First-principles data

A neutral Ir-on-Ge antisite in half-Heusler NbIrGe (space group F-43m) (48-atom cell) was studied in DFT (r2SCAN), where its average outward breathing displacement of the defect's nearest neighbours equals 0.066 Å and its max. displacement of host atoms equals 0.066 Å.